First-principles data

Co4MnNb [F-43m] | r2SCAN meta-GGA | states at the Fermi level: 0.86 per eV per atom
Ni2Zr2Ge [C2/c] | r2SCAN meta-GGA | states at the Fermi level: 0.84 per eV per atom
Zn2AgZr3 [P4/mmm] | r2SCAN meta-GGA | states at the Fermi level: 0.54 per eV per atom
AlNbMn2 [Fm-3m] | r2SCAN meta-GGA | states at the Fermi level: 0.73 per eV per atom
In4RhCa [Pmma] | r2SCAN meta-GGA | states at the Fermi level: 0.21 per eV per atom
Hg4BaK [Imm2] | r2SCAN meta-GGA | states at the Fermi level: 0.66 per eV per atom
Nb3VSe8 [R-3m] | r²SCAN+rVV10 | states at the Fermi level: 0.31 per eV per atom
InRh6Y5 [Immm] | r2SCAN meta-GGA | states at the Fermi level: 0.39 per eV per atom
Co2Hf3 [C2/m] | r2SCAN meta-GGA | states at the Fermi level: 0.69 per eV per atom
Ag3Sc4 [I4/mmm] | r2SCAN meta-GGA | states at the Fermi level: 0.58 per eV per atom
IrLaC2 [Amm2] | r2SCAN meta-GGA | states at the Fermi level: 0.17 per eV per atom
Pt2In2Ga [Immm] | r2SCAN meta-GGA | states at the Fermi level: 0.27 per eV per atom